Computed values

crystal	case	theory	nearest-neighbour N_ads–Mo_surf distance [angstrom]	length of the longest N-H bond within the adsorbed species [angstrom]	N–N bond length in the adsorbate [angstrom]
N2H4 adsorbed on Mo(321) precovered with 3.6 N(CH3)2 per nm²	1.11 nm² cell	rev-vdW-DF2	2.30	1.05	1.45